According to r²SCAN, LiGeTe2 (P-1) has a ΔHf of -0.5 eV/atom.

According to r²SCAN, Sc8RuAg2 (C2/m, No. 12) has a ΔHf of -0.3 eV/atom.

According to r²SCAN, LiTi4O8 (Cm, No. 8) has a ΔHf of -3.2 eV/atom.

According to r²SCAN, ZrCuGe (Pnma, No. 62) has a ΔHf of -0.6 eV/atom.

At the r2SCAN+rVV10 level, Sc3Cu4Si4 (Immm) shows a ΔHf of -0.7 eV/atom.

At the HSE level, Ag2CuAsSe4 (I-4, No. 82) shows a ΔHf of -0.2 eV/atom.

According to r²SCAN, Li3Nb3TeO12 (P1, No. 1) has a ΔHf of -2.4 eV/atom.

According to r²SCAN, ThPd (Cmcm, No. 63) has a ΔHf of -0.8 eV/atom.

At the r²SCAN level, BaLa2ZnO5 (I4/mcm, No. 140) shows a ΔHf of -3.1 eV/atom.

According to r²SCAN, Ca4Cu (C2/m, No. 12) has a ΔHf of 0.0 eV/atom.

According to r2SCAN+rVV10, Cu2CdSiTe2Se2 (Fmm2, No. 42) has a ΔHf of -0.3 eV/atom.

According to r²SCAN, BaCaGe (Pnma) has a ΔHf of -0.7 eV/atom.

According to r²SCAN, MgSiO3 post-perovskite (Cmcm) has a ΔHf of -2.8 eV/atom. In the lab, Mg2Si2O6 (enstatite, Pbca) shows a formation enthalpy of -3089.4 kJ/mol (298 K).

According to r2SCAN0, PrHfF7 (P2_1, No. 4) has a ΔHf of -4.3 eV/atom.

According to r²SCAN, UHTe (P-6m2, No. 187) has a ΔHf of -1.0 eV/atom.

According to r²SCAN, NdNiSb2 (P4/nmm, No. 129) has a ΔHf of -0.8 eV/atom.